Calculated properties

* substitutional Au on the Zr site in amorphous ZrB2, mean over sites: DFT (r2SCAN) (remark: not checked against measurements; a learned potential made the glass; some hops end in hardly any well; only 2 sites gave a value; sites were chosen for an easy hop of the host's atom) barrier to jump into a neighbouring Zr vacancy 0.67 eV
* substitutional Zn on the Zr site in amorphous Zr41Si11N48, mean over sites: PBEsol on r2SCAN geometries (remark: not checked against measurements; a learned potential made the glass; other atoms move most in some hops; some hops don't start from their lowest state; only 2 sites gave a value; sites were chosen for an easy hop of the host's atom) barrier to jump into a neighbouring Zr vacancy 0.45 eV
* Zn on Zr's site in amorphous ZrB2, mean over sites: DFT (r2SCAN) (remark: not checked against measurements; a learned potential made the glass; only 2 sites gave a value; sites were chosen for an easy hop of the host's atom) barrier to jump into a neighbouring Zr vacancy 0.53 eV